Calculated properties

At the r2SCAN meta-GGA level, monoclinic nickel diphosphide shows a shortest distance from Ni to another atom of 2.193 Å.